{"formula": "Ge5SiN8", "sg": "I-4", "xc": "PET-OMAD-S (machine-learned potential)", "formation energy [eV atom⁻¹]": -0.3}
{"formula": "In2NP", "sg": "P-6m2", "xc": "rev-vdW-DF2", "atomic volume [Å^3/atom]": 25}
{"formula": "rock-salt LiH", "case": "+1.8% [110]/[001] shear strain", "xc": "HSE06@PBE", "calculated minimum direct band gap [eV]": 3.970}
{"formula": "Pb2HgSe3", "sg": "P-3m1", "case": "external pressure of 1.5 GPa", "xc": "DFT (PBE)", "remark": "doubtful: the gap is so narrow that the bands may be crossed or inverted", "calculated minimum direct band gap [eV]": 0.468}
{"formula": "Nb3AsP2", "sg": "Imm2", "xc": "PET-OMat-S (machine-learned potential)", "atomic volume [Å^3/atom]": 17}
{"formula": "ZrTi6N7", "sg": "C2/m", "case": "ε_biax = -1.6% in the (001) plane", "xc": "optB88-vdW", "D(E) averaged from about 0.4 eV below to about 0.4 eV above E_F [states/eV per atom]": 0.406}
{"formula": "CsTlFBr", "sg": "P4mm", "xc": "DFT-LDA", "atomic volume [Å^3/atom]": 33}
{"formula": "rock-salt VC", "case": "external pressure of 15 GPa", "xc": "DFT-LDA", "D(E) averaged from about 0.2 eV below to about 0.2 eV above E_F [states/eV per atom]": 0.501, "⟨v_F⟩ [10⁵ m/s]": 5.091}